According to r²SCAN, a Ga atom (neighbours O at 1.81, 1.85, 1.85 and 1.94 Å; nearest metal Ga at 2.83 Å; 2.6 Å from the defect) at interstitial H (charge +1; as a hydroxyl; nearest metals Ga at 2.5 Å, Ga at 2.6 Å, Ga at 3.1 Å, Ga at 3.4 Å and Ga at 3.5 Å) in amorphous gallium-zinc oxide (5:1 Ga:Zn) (remark: such values missed their lab check; a learned potential made the glass) has a ⁷¹Ga quadrupolar coupling constant C_Q of -24.1 MHz and an asymmetry parameter η of the electric field gradient tensor of 0.64.
According to HSE06 on r²SCAN geometries, a Ga atom (bonded to 4 O at 1.81 to 1.87 Å) (the higher in coupling of 2 such) in amorphous multicomponent oxide with In, Ga and Zn cations in a mole ratio of 1:2:1 (defect-free, melt-quenched sample 6) (remark: such values missed their lab check; a learned potential made the glass) has a ⁷¹Ga quadrupolar coupling constant C_Q of 16.3 MHz.
According to r²SCAN, a Ga atom (bonded to 4 O; 3.92 Å from the defect) at an O vacancy holding two H (charge +2; as one H on metal and a hydroxyl; the missing O was bonded to 1 In and 2 Ga; nearest metals Ga at 1.8 Å, Ga at 1.9 Å, In at 2.3 Å, Ga at 3.1 Å and Ga at 3.3 Å) in amorphous In-Ga oxide (In:Ga = 1:5) (remark: such values missed their lab check; a learned potential made the glass) has a ⁷¹Ga quadrupolar coupling constant C_Q of 7.3 MHz and an asymmetry parameter η of the electric field gradient tensor of 0.81.
According to r²SCAN, a Ga atom (bonded to 5 O; 2.74 Å from the defect) at two interstitial H from a split H2 (charge 0; as one H on metal and a hydroxyl; the metals nearest to either H are In at 1.9 Å, Zn at 2.4 Å, Zn at 2.4 Å, Zn at 2.5 Å and Zn at 2.5 Å) in amorphous In-Ga-Zn oxide (In:Ga:Zn = 2:1:2) (remark: such values missed their lab check; a learned potential made the glass) has a ⁷¹Ga quadrupolar coupling constant C_Q of 11.9 MHz and an asymmetry parameter η of the electric field gradient tensor of 0.62.
According to HSE06 on r²SCAN geometries, a Ga atom (bonded to 5 O; 3.86 Å from the defect) at interstitial H (charge -1; as H on metal; nearest metals In at 1.8 Å, In at 2.1 Å, Ga at 2.7 Å, In at 3.2 Å and Ga at 3.4 Å) in amorphous In-Ga oxide (In:Ga = 1:1) (remark: such values missed their lab check; a learned potential made the glass; usually not the lowest form at this charge; includes a lasting rearrangement of the glass) has a ⁷¹Ga quadrupolar coupling constant C_Q of 19.5 MHz.
According to HSE06 on r²SCAN geometries, a Ga atom (bonded to 4 O at 1.82 to 1.88 Å) in amorphous In-Ga oxide (In:Ga = 1:2) (defect-free, quenched sample 4) (remark: such values missed their lab check; a learned potential made the glass) has a ⁷¹Ga quadrupolar coupling constant C_Q of 8.5 MHz.
At the LAK on r²SCAN geometries level, a Ga atom (bonded to 4 O and 1 H; to 4 O without the defect; 1.83 Å from the defect) at interstitial H (charge -1; as H on metal; nearest metals Ga at 1.6 Å, Ga at 1.8 Å, Ga at 3.3 Å, Ga at 3.3 Å and Ga at 3.4 Å) in a-Ga₂O₃ (remark: such values missed their lab check; a learned potential made the glass; usually not the lowest form at this charge) shows a ⁷¹Ga quadrupolar coupling constant C_Q of -18.3 MHz.
According to HSE06 on r²SCAN geometries, a Ga atom (bonded to 4 O; 3.94 Å from the defect) at an O vacancy with one H 2.9 Å away (charge -1; as H on metal; the missing O was bonded to 2 In and 2 Ga; the metals nearest to the vacant site are Zn at 0.9 Å, In at 2.2 Å, In at 2.4 Å, Ga at 2.6 Å and Zn at 3.4 Å) in amorphous multicomponent oxide with In, Ga and Zn cations in a mole ratio of 2:3:1 (remark: such values missed their lab check; a learned potential made the glass; metals trap two of the electrons, and in HSE06 such forms are almost never as stable as charge +1; the sign means little, as η is near 1) has a ⁷¹Ga quadrupolar coupling constant C_Q of -12.2 MHz.
According to HSE06 on r²SCAN geometries, a Ga atom (bonded to 4 O; 3.87 Å from the defect) at an O vacancy holding two H (charge +2; as one H on metal and a hydroxyl; the missing O was bonded to 2 Ga and 1 Zn; nearest metals Ga at 1.8 Å, Ga at 1.9 Å, Zn at 3.2 Å, Ga at 3.4 Å and Ga at 3.5 Å) in amorphous gallium-zinc oxide (2:1 Ga:Zn) (remark: such values missed their lab check; a learned potential made the glass) has a ⁷¹Ga quadrupolar coupling constant C_Q of -22.7 MHz.
According to LAK on r²SCAN geometries, a Ga atom (bonded to 4 O; 3.26 Å from the defect) at an O vacancy holding one H (charge -1; as H on metal; the missing O was bonded to 2 Ga and 1 Zn; nearest metals Zn at 1.7 Å, Ga at 1.7 Å, Ga at 2.1 Å, Zn at 3.4 Å and Ga at 3.5 Å) in amorphous Ga-Zn oxide (Ga:Zn = 1:1) (remark: such values missed their lab check; a learned potential made the glass; metals trap two of the electrons) has a ⁷¹Ga quadrupolar coupling constant C_Q of -17.4 MHz.
According to LAK on r²SCAN geometries, a Ga atom (neighbours O at 1.90, 1.90, 1.90 and 2.14 Å; H at 1.68 Å; nearest metal Zn at 2.85 Å; 1.68 Å from the defect) at interstitial H (charge -1; as H on metal; nearest metals Ga at 1.7 Å, Zn at 1.9 Å, Zn at 2.6 Å, Ga at 3.1 Å and Ga at 3.3 Å) in amorphous multicomponent oxide with In, Ga and Zn cations in a mole ratio of 1:4:1 (remark: such values missed their lab check; a learned potential made the glass; usually not the lowest form at this charge) has a ⁷¹Ga quadrupolar coupling constant C_Q of 18.2 MHz and an asymmetry parameter η of the electric field gradient tensor of 0.81.
According to HSE06 on r²SCAN geometries, a Ga atom (bonded to 4 O at 1.82 to 1.86 Å) (the highest in coupling of 3 such) in amorphous multicomponent oxide with In, Ga and Zn cations in a mole ratio of 1:1:2 (defect-free, melt-quenched sample 7) (remark: such values missed their lab check; a learned potential made the glass) has a ⁷¹Ga quadrupolar coupling constant C_Q of 21.3 MHz.
At the HSE06 on r²SCAN geometries level, a Ga atom (bonded to 4 O at 1.80 to 1.88 Å) in amorphous multicomponent oxide with In, Ga and Zn cations in a mole ratio of 1:3:6 (defect-free, melt-quenched sample 8) (remark: such values missed their lab check; a learned potential made the glass) shows a ⁷¹Ga quadrupolar coupling constant C_Q of -16.4 MHz.
According to LAK on r²SCAN geometries, a Ga atom (neighbours O at 1.82, 1.82, 1.83 and 1.84 Å; nearest metal Ga at 2.81 Å; 2.44 Å from the defect) at interstitial H (charge +1; as a hydroxyl; nearest metals Ga at 2.4 Å, Zn at 2.6 Å, Ga at 2.7 Å, Ga at 2.9 Å and Zn at 3.0 Å) in amorphous In-Ga-Zn oxide (In:Ga:Zn = 1:3:2) (remark: such values missed their lab check; a learned potential made the glass) has a ⁷¹Ga quadrupolar coupling constant C_Q of -11.9 MHz and an asymmetry parameter η of the electric field gradient tensor of 0.35.
At the HSE06 on r²SCAN geometries level, a Ga atom (bonded to 5 O; 3.00 Å from the defect) at an O vacancy holding one H (charge -1; as H on metal; the missing O was bonded to 2 Ga and 2 Zn; nearest metals Ga at 1.6 Å, Zn at 1.7 Å, Zn at 2.0 Å, Ga at 2.5 Å and Zn at 3.4 Å) in amorphous InGaZnO4 (cooled at 3 K/ps) (remark: such values missed their lab check; a learned potential made the glass; it may ionize in a larger cell; metals trap two of the electrons, and in HSE06 such forms are almost never as stable as charge +1) shows a ⁷¹Ga quadrupolar coupling constant C_Q of -16.3 MHz.
At the r²SCAN level, a Ga atom (bonded to 4 O at 1.82 to 1.85 Å) in amorphous In-Ga-Zn oxide (In:Ga:Zn = 3:2:1) (defect-free, quenched sample 5) (remark: such values missed their lab check; a learned potential made the glass) shows a ⁷¹Ga quadrupolar coupling constant C_Q of -7.5 MHz and an asymmetry parameter η of the electric field gradient tensor of 0.55.